Calculated properties

formula; system; theory; remark; quadrupole coupling C_Q of ¹⁷O [MHz]; field-gradient asymmetry η
amorphous InGaZnO4 generated with a cooling rate of 270 K/ps; "O atom (bonded to 1 In, 1 Ga and 2 Zn; 3.00 Å from the defect) at an O vacancy (charge 0; the missing O was bonded to 2 In and 1 Zn; nearest metals Zn at 1.7 Å, In at 1.9 Å, In at 2.4 Å, Zn at 2.9 Å and Zn at 3.1 Å)"; DFT (r2SCAN); "such values missed their lab check; a learned potential made the glass; the sign means little, as η is near 1"; -2.12; 1